First-principles data

* rhombohedral Al2B3P4As [R3m]: SevenNet-l3i5 (machine-learned potential) formation energy per atom -0.3 eV per atom
* Sc4PdAu2Ga [R-3m]: LAK (remark: doubtful: it includes the strain energy of another functional's geometry) formation energy per atom -0.7 eV per atom
* Sc2STe2 [R-3m]: SCAN (remark: doubtful: it includes the strain energy of another functional's geometry) formation energy per atom -1.6 eV per atom
* tetragonal Rb2CuAuC4 [P4/mmm]: BEEF-vdW formation energy per atom 0.1 eV per atom
* hexagonal YRu2Zn3 [P6/mmm]: PET-OMat-S (machine-learned potential) formation energy per atom -0.2 eV per atom
* rhombohedral Sc2TeS [R-3m]: PET-OMat-S (machine-learned potential) formation energy per atom -1.5 eV per atom
* orthorhombic Y3Cu3AlIn2 [Ama2]: MACE-MPA-0 (machine-learned potential) formation energy per atom -0.4 eV per atom
* rhombohedral TiMoCN [R3m]: DFT-HSE06 (remark: doubtful: it includes the strain energy of another functional's geometry) formation energy per atom -0.8 eV per atom
* tetragonal TaW8 [I4/mmm]: MACE-MPA-0 (machine-learned potential) formation energy per atom -0.1 eV per atom
* tetragonal Mg3BN3 [P4/mmm]: SevenNet-l3i5 (machine-learned potential) formation energy per atom -0.9 eV per atom
* triclinic C2H8Cl2N4S2Zn [P-1]: r2SCAN+D3(BJ) formation energy per atom -0.5 eV per atom
* monoclinic Y6CP2S3 [C2/m]: OFR2 (remark: doubtful: it includes the strain energy of another functional's geometry) formation energy per atom -1.9 eV per atom
* Ca3SO6 [R-3]: DFT-HSE06 formation energy per atom -2.3 eV per atom
* triclinic Cu2ZnSiS3Te [P1]: PET-OMat-S (machine-learned potential) formation energy per atom -0.4 eV per atom
* InCuO [P21/m]: DFT-PBEsol formation energy per atom -0.5 eV per atom
* BaTi2GaO6 [Cm]: SevenNet-l3i5 (machine-learned potential) formation energy per atom -2.5 eV per atom